{"formula": "Ag2SnPbBr6", "sg": "Cm", "case": "under biaxial strain of +1% in the (001) plane", "xc": "DFT-r2SCAN", "volume per atom [Å³/atom]": 37.2}